| Crystal | Case | Method | Remark | Result |
|---|---|---|---|---|
| Al(Me-amd)I2(a) → AlI2(a) + Me-amd(a) over IrAl(110) with Al/Ir termination | Me-amd: N,N'-dimethylacetamidinate | optB88-vdW//rev-vdW-DF2 | the same calculation in rev-vdW-DF2 missed its lab check; the top lies below the separated reactants or products | energy of the transition state relative to the gas-phase reactant -2.31 eV |
| dissociation of adsorbed SiH2Br2 into adsorbed SiHBr2 and H on Si/Ti-terminated C54 TiSi2(131) (a < b < c setting) | - | rev-vdW-DF2 | this method missed its lab check; the barrier may be too low, as DFT didn't follow the whole path; it probably has a faster way to split | energy of the transition state relative to the gas-phase reactant -1.65 eV |
| reaction Rh(acac)(CO)2* → Rh(CH3C(O)CHC(CH2)O)(CO)2* + H* on Rh(111) precovered with 23.5 B per nm² | 1.57 nm² cell, acac: acetylacetonate | optB88-vdW//rev-vdW-DF2 | the same calculation in rev-vdW-DF2 missed its lab check on clean surfaces' barriers; the layer has a lower arrangement that the search missed; the barrier may be too high, as the path starts above the reactants' lowest state; the surface itself rearranges; the search may have missed a lower arrangement of the layer | energy of the transition state relative to the gas-phase reactant -1.43 eV; energy of the transition state less that on the clean surface, both relative to the gas 1.42 eV |
| the reaction SiH4* → SiH3* + H* on Ru(0001) precovered with 1.9 acac per nm² | 1.59 nm² cell, acac: acetylacetonate | optB88-vdW//rev-vdW-DF2 | the same calculation in rev-vdW-DF2 missed its lab check on clean surfaces' barriers | energy of the transition state relative to the gas-phase reactant -2.32 eV |
| the reaction HCOOH* → COOH* + H* on Mo(110) precovered with 6.2 O per nm² | 1.12 nm² cell | rev-vdW-DF2 | this method missed its lab check on clean surfaces' barriers; the barrier may be too high, as the path starts above the reactants' lowest state; the layer rearranges into a higher form than its reference, and a lower one may exist; any barrier to entering the layer is left out | energy of the transition state relative to the gas-phase reactant -0.84 eV |
| CF2O(a) → CFO(a) + F(a) on the Ir(111) facet | - | RPBE//rev-vdW-DF2 | - | energy of the transition state relative to the gas-phase reactant 0.47 eV |
| H transfer to the surface (SiHCl3* → SiCl3* + H*) on the Si-terminated (112) slab of tetragonal MoSi2 with a preadsorbed O layer of 12.1 atoms nm⁻² | 1.24 nm² cell | RPBE//rev-vdW-DF2 | the layer has a lower arrangement that the search missed; the surface itself rearranges; may include a further rebuilding of the surface; only an estimate, as no saddle converged | energy of the transition state relative to the gas-phase reactant 1.60 eV |
| the reaction SiH2Cl2* → SiH2Cl* + Cl* on Si-terminated CoSi2(111) | - | RPBE//rev-vdW-DF2 | - | energy of the transition state relative to the gas-phase reactant 1.19 eV |
| the reaction Al(CH3)2Cl* → Al(CH3)2* + Cl* on Al-terminated θ-CuAl2(001) precovered with 2.2 acac per nm² | 1.83 nm² cell, acac: acetylacetonate | r²SCAN+rVV10//rev-vdW-DF2 | the same calculation in rev-vdW-DF2 missed its lab check on clean surfaces' barriers; the layer has a lower arrangement that the search missed; the saddle has no imaginary mode on a rigid slab; the surface itself rearranges; any barrier to entering the layer is left out | energy of the transition state relative to the gas-phase reactant -0.78 eV |
| the reaction SiH2F2* → SiH2F* + F* on Si-terminated PtSi(011) (axes b < a < c) | - | RPBE//rev-vdW-DF2 | - | energy of the transition state relative to the gas-phase reactant 1.05 eV |